Simulation summary

According to HSE06 hybrid DFT, a Ti-for-Al substitution (Ti$_\text{Al}$) in w-AlN (charge 0, spin 1/2, about Cs symmetry, nucleus: Al with 4 N at 1.86 to 1.90 Å, 3.17 Å from the atom with the most spin, mean of 2 alike) (remark: the isotropic part lacks core polarization) has a smallest-magnitude principal value of the ²⁷Al hyperfine tensor of 11.7 MHz, a ²⁷Al principal hyperfine constant A$_{ii}$ (middle in magnitude) of 12.4 MHz and a largest-magnitude principal component of A(²⁷Al) of 15.2 MHz.
According to r2SCAN meta-GGA, an interstitial O2 molecule in amorphous InGaZnO4 of low density (5.53 g/cm³) (remark: a learned potential made the glass; not checked against measurements; it may sooner change its charge at most sites; a lower hop is often missed; one hop doesn't show how mobile it is) has a standard deviation across sites adjoining voids of the lowest barrier height ΔE‡ for one-step relocation of O$_{2}$ (net charge 0) of 0.81 eV.